Simulation summary

Q: What does LDA give for NiAs-type NbS (P63/mmc) (at 7.5 GPa)?
A: The average DOS within approximately ±0.2 eV of the Fermi level is 0.614 states/eV per atom and the average Fermi velocity is 5.460 10⁵ m/s.